{"compound": "LiInTh2N4", "space_group": "Cmmm", "method": "r²SCAN", "volume [Å^3/atom]": 15.2}
{"compound": "Al2MgCu3O6", "space_group": "C2/m", "system": "double counting: following, bands: pbesol, kelvin: 600", "method": "PBEsol+DMFT at 600 K, paramagnetic", "charge gap of the paramagnetic DMFT solution [eV]": 0.0, "ratio of the DMFT effective mass to the band mass": 1.81, "DMFT Sommerfeld coefficient C_el/T per formula unit [mJ/(mol K²)]": 11.9, "largest long-time local moment (z component, paramagnetic DMFT) [μ_B]": 0.24, "max. local √⟨m_z²⟩ (DMFT) [μ_B]": 0.72}
{"compound": "CrP2N5", "space_group": "P-1", "method": "r2SCAN+rVV10", "ρ_calc [g/cm3]": 2.96, "E_compound − E_competing phases [meV per atom]": 42, "cohesion energy [eV per atom]": 4.86}
{"compound": "Hg2GeBi4", "space_group": "I4/mmm", "method": "r2SCAN+rVV10", "volume [Å^3/atom]": 29.2}
{"compound": "BiTlO4", "space_group": "P21/c", "method": "r²SCAN", "bulk elastic modulus [GPa]": 117}
{"compound": "LiMn8N12", "space_group": "P-6m2", "method": "r²SCAN", "ρ_calc [g/cm3]": 4.14, "E_compound − E_competing phases [meV per atom]": 436, "cohesion energy [eV per atom]": 4.10, "DOS at the Fermi level [per eV per atom]": 0.32}
{"compound": "TiYO3", "space_group": "Cc", "method": "r2SCAN+U", "ρ_calc [g/cm3]": 5.04, "E_compound − E_competing phases [meV per atom]": 51}
{"compound": "MgTa2N4", "space_group": "Cc", "method": "r²SCAN", "heat of formation [eV per atom]": -1.27}
{"compound": "Hf2Te5", "space_group": "Pmma", "method": "r2SCAN+rVV10", "remark": "without spin-orbit coupling", "calculated band gap [eV]": 0.10}
{"compound": "GaYSrTe4", "space_group": "P4122", "method": "r²SCAN", "heat of formation [eV per atom]": -1.21}
{"compound": "Sc5Pd6Te18", "space_group": "C2/m", "system": "NM calculation", "method": "r2SCAN+rVV10", "volume [Å^3/atom]": 26.6}
{"compound": "BiTeS4", "space_group": "P-1", "method": "r2SCAN+rVV10", "ρ_calc [g/cm3]": 4.41, "E_compound − E_competing phases [meV per atom]": 56, "cohesion energy [eV per atom]": 3.03}
{"compound": "HfOsB2", "space_group": "Pnma", "method": "r²SCAN", "ρ_calc [g/cm3]": 14.27, "E_compound − E_competing phases [meV per atom]": 84, "cohesion energy [eV per atom]": 7.43, "DOS at the Fermi level [per eV per atom]": 0.21}
{"compound": "diindium pentatelluride(I)", "method": "AMSET (on r2SCAN's bands)", "electron mobility μ_n in the solar cell [cm²/Vs]": 61.7, "hole mobility (μ_h) of the cell's absorber [cm²/Vs]": 25.0}
{"compound": "alpha-gallium(III) oxide", "space_group": "R-3c", "system": "(01-15) facet", "method": "r²SCAN", "γ_surf [J m⁻²]": 1.56}
{"compound": "RhNiSe4", "space_group": "P21/c", "method": "r²SCAN", "heat of formation [eV per atom]": -0.39}